Within r2SCAN meta-GGA, Al₃NiHf₂ [R3̄m, #166] is found to have a maximum local magnetic moment of 0.39 Bohr magnetons, a saturation magnetization of 0.00 T, a Fermi-level spin polarization magnitude of 0.00 % and an energy of the lowest non-ferromagnetic order relative to the ferromagnetic state of -12 meV per magnetic atom.